DFT results

Task: estimate the rev-vdW-DF2 result for the band of the Si-O stretch of OH bonded to Si (the lower in wavenumber of 2 such; one mode per cell) at the reacting site after the step O-SiMe3* + ZrCp(NMe2)3 → O-Zr(C5H5)(NMe2)2* + SiMe3(NMe2) (earlier: SiMe3(NMe2) binds at O-H and loses NMe2 as HNMe2) on SiO₂(101) (α-cristobalite, 4.9 single silanols/nm²) (simulation cell of 1.6 nm²) (remark: the product may have lower forms).
Answer: mean length of the stretching bonds 1.648 Å

Q: What does rev-vdW-DF2 give for the band of the antisymmetric N-H stretch of weakly hydrogen-bonded NH2 bonded to Si (one mode per cell) at the reacting site after the step N-HfCl3* + N2H4 → N-HfCl2(NHNH2)* + HCl (earlier: HfCl4 binds at N-H and loses Cl as HCl) on β-Si₃N₄(0001) surface terminated with 6.0 NH₂ and 6.0 NH per nm² (simulation cell of 1.5 nm²) (remark: the product may have lower forms)?
A: The mean length of the stretching bonds is 1.020 Å.

Task: estimate the r2SCAN+rVV10 result for the band of the C-Si stretch of SiH2 bonded to C and Cl (mixed with the Si-C stretch of C bonded to four Si; one mode per cell) at the reacting site after the step SiH2Cl2(g) → SiH2Cl* + Cl* (at the two atoms of one dimer (bare Si and bare C)) on Si(001)-(2×1) surface terminated with hydrogen except at the reaction site (simulation cell of 2.4 nm²) (remark: the product may have lower forms).
Answer: mean length of the stretching bonds 1.888 Å, Cartesian force constant between the bond's two atoms (along the bond) 11.5 eV/Å² and share of the named motion in the band 65 %

Q: What does rev-vdW-DF2 give for the band of the O-H stretch of OH bonded to Ga and Hf (one mode per cell) at the reacting site after the step O-H* + HfCl4 → O-HfCl3* + HCl on amorphous InGaZnO4 with 6.9 OH per nm² (1.2 nm² cell) (remark: one small patch, and a learned potential made the glass; the product may have lower forms)?
A: The mean length of the stretching bonds is 0.976 Å.

Q: What does rev-vdW-DF2 give for the band of the Hf-O stretch of OH bonded to Hf (one mode per cell) at the reacting site after the step O-H* + O-Hf(OH)3* → (O)2Hf(OH)2* + H2O (earlier: HfCl4 binds at O-H and loses Cl as HCl, then H2O replaces the grafted group's Cl with OH, releasing HCl (three times)) on hydroxylated α-Al2O3(0001), with 15.3 bridging OH per nm² (1.4 nm² cell) (remark: the product may have lower forms)?
A: The mean length of the stretching bonds is 1.977 Å.